DFT results

InGaAsSb (space group Cm), +3% biaxial strain in the (010) plane
functional: PBE
lattice parameter a: 16.79 Å
unit-cell parameter b: 4.295 Å
c-axis length: 10.77 Å
density: 5.084 g/cm^3
avg. NN distance rNN: 2.653 Å
shortest Sb–X distance (X in the first shell): 2.699 Å

Mg2CuTi (space group P4/mmm), at 16 GPa
functional: PBEsol
lattice parameter a: 3.753 Å
c-axis length: 4.103 Å
density: 4.599 g/cm^3
avg. NN distance rNN: 2.654 Å
average distance from the Mg site to its 12 nearest neighbors: 2.738 Å

CdHgTe2 (space group P3m1), +1.5% biaxial strain in the (0001) plane
functional: PBEsol
lattice parameter a: 4.665 Å
c-axis length: 7.446 Å
density: 6.723 g/cm^3
avg. NN distance rNN: 2.832 Å
shortest Cd–X distance (X in the first shell): 2.829 Å
d_max from Cd to its first coordination shell: 2.834 Å

SnHf3O8 (space group P3m1), +1.6% biaxial strain in the (0001) plane
functional: LDA
lattice parameter a: 6.371 Å
c-axis length: 10.00 Å
density: 3.694 g/cm^3
avg. NN distance rNN: 1.921 Å
shortest Hf–X distance (X in the first shell): 1.906 Å
d_max from Hf to its first coordination shell: 1.934 Å

cubic LaAlO3, pressure: 9 GPa
functional: LDA
lattice parameter a: 3.698 Å
density: 7.021 g/cm^3
avg. NN distance rNN: 2.002 Å
shortest La–X distance (X in the first shell): 2.615 Å
d_max from La to its first coordination shell: 2.615 Å
relative volume change: -3.646 %
experiment: LaAlO3 (cubic, Pm-3m) at ambient pressure: a = 3.792 Å (cubic cell); LaAlO3 (rhombohedral perovskite, R-3c) at ambient pressure: density = 6.51 g/cm³

LuNi2F8 (space group I-42m, tetragonal)
functional: PBE+U
lattice parameter a: 4.826 Å
c-axis length: 11.06 Å

Ga4NP2As (space group Amm2, orthorhombic), pressure: 8 GPa
functional: PBEsol
lattice parameter a: 3.609 Å
unit-cell parameter b: 7.331 Å
c-axis length: 10.28 Å
density: 5.250 g/cm^3
avg. NN distance rNN: 2.126 Å

GeSi2N4 (space group Cc, monoclinic), -2% axial strain in the [001] direction
functional: PBEsol
lattice parameter a: 6.507 Å
unit-cell parameter b: 9.373 Å
c-axis length: 5.572 Å
density: 4.374 g/cm^3
avg. NN distance rNN: 1.745 Å
shortest N–X distance (X in the first shell): 1.718 Å

Sm2Fe3As4 (space group Ibam, orthorhombic)
functional: PBE
lattice parameter a: 10.04 Å
unit-cell parameter b: 11.29 Å
c-axis length: 5.574 Å

SrNi3V4O12 (space group P-1, triclinic)
functional: PBE+U
lattice parameter a: 6.463 Å
unit-cell parameter b: 6.465 Å
c-axis length: 6.472 Å

Rb5Br4I (space group P4/mmm), at 1.5 GPa
functional: PBE
lattice parameter a: 9.605 Å
c-axis length: 4.245 Å
density: 3.705 g/cm^3
avg. NN distance rNN: 3.437 Å
average distance from the Br site to its 11 nearest neighbors: 3.739 Å

ScAlN2 (space group Cm, monoclinic), (010) biaxial strain, ε = -1.5%
functional: r²SCAN
lattice parameter a: 17.27 Å
unit-cell parameter b: 3.362 Å
c-axis length: 4.983 Å
density: 3.442 g/cm^3
avg. NN distance rNN: 1.925 Å
shortest Al–X distance (X in the first shell): 1.842 Å

Mg3ZnO4 (space group Cmmm, orthorhombic), +1% axial strain in the [100] direction
functional: PBE
lattice parameter a: 6.095 Å
unit-cell parameter b: 8.501 Å
c-axis length: 3.023 Å
density: 4.290 g/cm^3
avg. NN distance rNN: 2.118 Å
shortest Zn–X distance (X in the first shell): 2.147 Å

SnGeSi (space group Cm)
functional: PBE
lattice parameter a: 13.93 Å
unit-cell parameter b: 4.207 Å
c-axis length: 5.960 Å
density: 4.613 g/cm^3
avg. NN distance rNN: 2.479 Å
lattice parameter β (conventional cell): 115.2 degrees

AuIn2 (space group Fm-3m, cubic)
functional: r²SCAN
lattice parameter a: 6.570 Å
density: 9.992 g/cm^3
avg. NN distance rNN: 2.845 Å
experiment: a = 6.517 Å (CaF2 type), density = 10.3 g/cm³

LiMnCO4 (space group Pnma, orthorhombic)
functional: PBE+U
lattice parameter a: 9.488 Å
unit-cell parameter b: 3.711 Å
c-axis length: 9.483 Å

NbW3C2N2 (space group Pmm2, orthorhombic)
functional: r²SCAN
lattice parameter a: 2.927 Å
unit-cell parameter b: 5.687 Å
c-axis length: 5.054 Å
density: 13.75 g/cm^3
avg. NN distance rNN: 2.180 Å
shortest C–X distance (X in the first shell): 2.150 Å

NaNi2O3 (space group C2/m, monoclinic)
functional: PBE+U
lattice parameter a: 5.314 Å
unit-cell parameter b: 8.979 Å
c-axis length: 5.334 Å
lattice parameter β (conventional cell): 110.8 degrees

Ca2HgSb (space group Fm-3m, cubic)
functional: PBEsol
lattice parameter a: 7.553 Å
density: 6.204 g/cm^3
avg. NN distance rNN: 3.271 Å
shortest Ca–X distance (X in the first shell): 3.271 Å
d_max from Ca to its first coordination shell: 3.271 Å

GeSb2Te4 (space group R3m), -3% biaxial strain in the (0001) plane
functional: rev-vdW-DF2
lattice parameter a: 4.151 Å
c-axis length: 42.71 Å
density: 6.462 g/cm^3
avg. NN distance rNN: 2.964 Å
shortest Sb–X distance (X in the first shell): 2.985 Å
d_max from Sb to its first coordination shell: 3.186 Å
experiment: unstrained GeSb2Te4 (stable, layered, R-3m): density = 6.467 g/cm³ (calculated from lattice parameters)

NaReO4 (space group I41/a), +3.6% biaxial strain in the (001) plane
functional: PBEsol
lattice parameter a: 5.577 Å
c-axis length: 11.22 Å
density: 5.199 g/cm^3
avg. NN distance rNN: 1.871 Å
shortest O–X distance (X in the first shell): 1.752 Å
d_max from O to its first coordination shell: 1.752 Å
experiment: unstrained NaReO4 (I41/a): density = 5.39 g/cm³; unstrained NaReO4 (scheelite, I41/a): a = 5.362, c = 11.718 Å

W3Mo (space group P2/m, monoclinic)
functional: PBEsol
lattice parameter a: 2.737 Å
unit-cell parameter b: 4.445 Å
c-axis length: 5.221 Å
density: 17.19 g/cm^3
avg. NN distance rNN: 2.724 Å
lattice parameter β (conventional cell): 100.1 degrees

CdSnP2 (space group R3m, rhombohedral)
functional: PBEsol
lattice parameter a: 4.167 Å
c-axis length: 20.21 Å
density: 4.805 g/cm^3
avg. NN distance rNN: 2.500 Å
experiment: CdSnP2 (chalcopyrite, I-42d): density = 4.853 g/cm³ (X-ray)

Ir2Cu3Al3 (space group P-6m2, hexagonal), pressure: 6 GPa
functional: PBE
lattice parameter a: 4.171 Å
c-axis length: 7.590 Å
density: 9.526 g/cm^3
avg. NN distance rNN: 2.443 Å
shortest Al–X distance (X in the first shell): 2.408 Å
d_max from Al to its first coordination shell: 2.743 Å

DyNbS4 (space group I-4m2, tetragonal), pressure: 2 GPa
functional: PBEsol
lattice parameter a: 4.989 Å
c-axis length: 10.78 Å
density: 4.748 g/cm^3
avg. NN distance rNN: 2.445 Å
shortest Dy–X distance (X in the first shell): 2.513 Å
d_max from Dy to its first coordination shell: 2.675 Å

CaBaTi2O6 (space group P4/mmm, tetragonal)
functional: PBE
lattice parameter a: 3.963 Å
c-axis length: 7.909 Å
density: 4.935 g/cm^3
avg. NN distance rNN: 2.122 Å

GeSiC2 (space group R3m), at 3 GPa
functional: PBE+D3(BJ)
lattice parameter a: 3.140 Å
c-axis length: 16.33 Å
density: 4.457 g/cm^3
avg. NN distance rNN: 1.899 Å
shortest Ge–X distance (X in the first shell): 1.935 Å
d_max from Ge to its first coordination shell: 1.935 Å

NbRu3O8 (space group R-3)
functional: PBE
lattice parameter a: 6.986 Å
c-axis length: 8.525 Å
density: 7.247 g/cm^3
avg. NN distance rNN: 2.013 Å
shortest Nb–X distance (X in the first shell): 2.033 Å
d_max from Nb to its first coordination shell: 2.033 Å

AlWMo2 (space group P2/m), +1.6% biaxial strain in the (100) plane
functional: r²SCAN
lattice parameter a: 2.688 Å
unit-cell parameter b: 4.468 Å
c-axis length: 5.398 Å
density: 10.55 g/cm^3
avg. NN distance rNN: 2.666 Å
shortest W–X distance (X in the first shell): 2.688 Å

h-BN, (0001) biaxial strain, ε = -1%
functional: rev-vdW-DF2
lattice parameter a: 2.487 Å
c-axis length: 6.575 Å
density: 2.341 g/cm^3
avg. NN distance rNN: 1.436 Å
shortest B–X distance (X in the first shell): 1.436 Å
d_max from B to its first coordination shell: 1.436 Å
experiment: unstrained BN (hexagonal (h-BN), P63/mmc): a = 2.5, c = 6.6 Å; unstrained BN (hexagonal, P63/mmc): density = 2.27 g/cm³ (ceramic, sintered)

Hf2ZrTiO8 (space group Pmm2, orthorhombic), (001) biaxial strain, ε = +2%
functional: PBE
lattice parameter a: 4.050 Å
unit-cell parameter b: 6.495 Å
c-axis length: 9.223 Å
density: 4.271 g/cm^3
avg. NN distance rNN: 1.949 Å
shortest Zr–X distance (X in the first shell): 1.969 Å

CdHgBe3Se5 (space group Imm2, orthorhombic), -1.2% axial strain in the [100] direction
functional: PBE
lattice parameter a: 3.827 Å
unit-cell parameter b: 3.876 Å
c-axis length: 29.25 Å
density: 5.627 g/cm^3
avg. NN distance rNN: 2.349 Å
shortest Hg–X distance (X in the first shell): 2.668 Å